Simulation summary

Within SCAN, YbNi2As2 [I4/mmm] is found to have a density of states within about 0.4 eV of the Fermi level of 0.540 states/eV per atom. Within DFT-PBEsol, As₂LaTe₂Y [P2₁/m] ((2,2) superlattice) is found to have a volume of 26.0 Å³ per atom. Pt₂S₂Se₆SnZr [Pm] ((1,1) superlattice) was studied in r2SCAN+rVV10 (remark: doubtful: it includes the strain energy of another functional's geometry), where its formation energy equals -0.74 eV per atom. AlGaSSe₂ [Imm2] ((1,1) superlattice) was studied in DFT-r2SCAN, where its volume equals 27.4 Å³ per atom. AgCO₃ [R3̄c] was studied in MS-B86bl (remark: doubtful: it includes the strain energy of another functional's geometry), where its formation energy equals -0.68 eV per atom. Within DFT-r2SCAN, ZnAsP [R3m] is found to have a density of states within about 0.4 eV of the Fermi level of 0.302 states/eV per atom. Within DFT (LDA), CuIrTi₂Zr₂ [P4/mmm] ((1,1) superlattice) is found to have a density of states within about 0.4 eV of the Fermi level of 0.744 states/eV per atom. Within DFT-r2SCAN, GaInK₂S₄ [P1] ((2,2) superlattice) is found to have a volume of 32.1 Å³ per atom.